{"compound": "K2LiSnF6", "space_group": "R-3m, #166", "method": "r2SCAN", "density-of-states mass of conduction electrons [m_0]": 1.5, "effective density of states in the conduction band at 300 K [per cm³]": 4.4e+19, "energy distance from the lowest conduction band to the next [eV]": 1.86, "effective mass of holes [m_0]": 20, "mh* (DOS) [m_0]": 18, "effective density of states in the valence band at 300 K [per cm³]": 1.9e+21}
{"compound": "IrSb3S6", "space_group": "P2_1/m, #11", "method": "r²SCAN+rVV10", "density-of-states mass of conduction electrons [m_0]": 1.9, "effective density of states in the conduction band at 300 K [per cm³]": 6.8e+19, "energy distance from the lowest conduction band to the next [eV]": 0.00, "effective mass of holes [m_0]": 0.96, "mh* (DOS) [m_0]": 1.5, "effective density of states in the valence band at 300 K [per cm³]": 4.5e+19}
{"compound": "YZnInS3", "space_group": "Cmcm, #63", "method": "r2SCAN", "density-of-states mass of conduction electrons [m_0]": 2.3, "effective density of states in the conduction band at 300 K [per cm³]": 8.6e+19, "energy distance from the lowest conduction band to the next [eV]": 0.00, "effective mass of holes [m_0]": 0.71, "mh* (DOS) [m_0]": 0.72, "effective density of states in the valence band at 300 K [per cm³]": 1.5e+19}
{"compound": "Rb3Bi2InS6", "space_group": "C2/m, #12", "method": "r²SCAN+rVV10", "density-of-states mass of conduction electrons [m_0]": 0.61, "effective density of states in the conduction band at 300 K [per cm³]": 1.2e+19, "energy distance from the lowest conduction band to the next [eV]": 0.35, "effective mass of holes [m_0]": 1.4, "mh* (DOS) [m_0]": 6.8, "effective density of states in the valence band at 300 K [per cm³]": 4.5e+20}